{"formula": "5-layer stack of WSe2 in AbA BaB CbC BcB CbC stacking", "case": "stacking sequence read from the bottom up, capital letters denote anions", "xc": "optB86b-vdW", "remark": "not checked against measurements", "average electrostatic potential at the atoms of layer 2 relative to those of layer 1 (layers numbered from the bottom) [mV]": 9.7, "average electrostatic potential at the atoms of layer 3 relative to those of layer 2 (layers numbered from the bottom) [mV]": 49.2, "average electrostatic potential at the atoms of layer 4 relative to those of layer 3 (layers numbered from the bottom) [mV]": 0.5, "average electrostatic potential at the atoms of layer 5 relative to those of layer 4 (layers numbered from the bottom) [mV]": -8.8}
{"formula": "AbA-CaC-AbA-BaB stacking polytype of 4-layer MoS2", "case": "stacking sequence read from the bottom up, capital letters denote anions", "xc": "HSE06 on r2SCAN+rVV10 geometries", "remark": "not checked against measurements", "average electrostatic potential at the atoms of layer 2 relative to those of layer 1 (layers numbered from the bottom) [mV]": 56.4, "average electrostatic potential at the atoms of layer 3 relative to those of layer 2 (layers numbered from the bottom) [mV]": -51.1, "average electrostatic potential at the atoms of layer 4 relative to those of layer 3 (layers numbered from the bottom) [mV]": -7.5}
{"formula": "3-layer stack of BN in Ab Bc Cb stacking", "case": "stacking sequence read from the bottom up, capital letters denote anions", "xc": "LDA", "remark": "not checked against measurements", "average electrostatic potential at the atoms of layer 2 relative to those of layer 1 (layers numbered from the bottom) [mV]": 160.8, "average electrostatic potential at the atoms of layer 3 relative to those of layer 2 (layers numbered from the bottom) [mV]": -12.6}
{"formula": "few-layer MoSe2 (N = 6, stacking order AbA BcB AbA BcB AbA BcB)", "case": "stacking sequence read from the bottom up, capital letters denote anions", "xc": "rev-vdW-DF2 with spin-orbit coupling", "remark": "not checked against measurements", "average electrostatic potential at the atoms of layer 2 relative to those of layer 1 (layers numbered from the bottom) [mV]": -41.0, "average electrostatic potential at the atoms of layer 3 relative to those of layer 2 (layers numbered from the bottom) [mV]": 50.0, "average electrostatic potential at the atoms of layer 4 relative to those of layer 3 (layers numbered from the bottom) [mV]": -50.0, "average electrostatic potential at the atoms of layer 5 relative to those of layer 4 (layers numbered from the bottom) [mV]": 50.0, "average electrostatic potential at the atoms of layer 6 relative to those of layer 5 (layers numbered from the bottom) [mV]": -61.4}
{"formula": "5-layer stack of WS2 in AbA CaC AbA BcB CaC stacking", "case": "stacking sequence read from the bottom up, capital letters denote anions", "xc": "r2SCAN+rVV10", "remark": "not checked against measurements", "average electrostatic potential at the atoms of layer 2 relative to those of layer 1 (layers numbered from the bottom) [mV]": 60.5, "net electron transfer from layer 1 to the overlying layer 2 [×10¹² cm⁻²]": -1.73, "average electrostatic potential at the atoms of layer 3 relative to those of layer 2 (layers numbered from the bottom) [mV]": -54.5, "net electron transfer from layer 2 to the overlying layer 3 [×10¹² cm⁻²]": 1.71, "average electrostatic potential at the atoms of layer 4 relative to those of layer 3 (layers numbered from the bottom) [mV]": -55.4, "net electron transfer from layer 3 to the overlying layer 4 [×10¹² cm⁻²]": 1.69}
{"formula": "5-layer stack of InSe in AbbA BccB AbbA BccB AbbA stacking", "case": "stacking sequence read from the bottom up, capital letters denote anions", "xc": "LDA", "remark": "not checked against measurements", "average electrostatic potential at the atoms of layer 2 relative to those of layer 1 (layers numbered from the bottom) [mV]": 3.6, "average electrostatic potential at the atoms of layer 3 relative to those of layer 2 (layers numbered from the bottom) [mV]": 21.4, "average electrostatic potential at the atoms of layer 4 relative to those of layer 3 (layers numbered from the bottom) [mV]": -21.4, "average electrostatic potential at the atoms of layer 5 relative to those of layer 4 (layers numbered from the bottom) [mV]": -3.6}
{"formula": "a 3-layer stack of GaS in AbbA BccB CaaC stacking", "case": "sites lettered from the bottom, anions in capitals", "xc": "optB86b-vdW", "remark": "not checked against measurements", "average electrostatic potential at the atoms of layer 2 relative to those of layer 1 (layers numbered from the bottom) [mV]": -9.1, "average electrostatic potential at the atoms of layer 3 relative to those of layer 2 (layers numbered from the bottom) [mV]": -22.0}
{"formula": "4-layer stack of H-MoTe2 in AbA CaC AcA CaC stacking", "case": "stacking sequence read from the bottom up, capital letters denote anions", "xc": "r2SCAN+rVV10", "remark": "not checked against measurements", "average electrostatic potential at the atoms of layer 2 relative to those of layer 1 (layers numbered from the bottom) [mV]": 56.0, "net electron transfer from layer 1 to the overlying layer 2 [×10¹² cm⁻²]": -1.66, "average electrostatic potential at the atoms of layer 3 relative to those of layer 2 (layers numbered from the bottom) [mV]": 1.3, "net electron transfer from layer 2 to the overlying layer 3 [×10¹² cm⁻²]": -0.03, "average electrostatic potential at the atoms of layer 4 relative to those of layer 3 (layers numbered from the bottom) [mV]": -6.7, "net electron transfer from layer 3 to the overlying layer 4 [×10¹² cm⁻²]": 0.12}
{"formula": "3-layer stack of GaSe in AbbA BccB CbbC stacking", "case": "stacking sequence read from the bottom up, capital letters denote anions", "xc": "LDA", "remark": "not checked against measurements", "average electrostatic potential at the atoms of layer 2 relative to those of layer 1 (layers numbered from the bottom) [mV]": -23.4, "average electrostatic potential at the atoms of layer 3 relative to those of layer 2 (layers numbered from the bottom) [mV]": -8.3}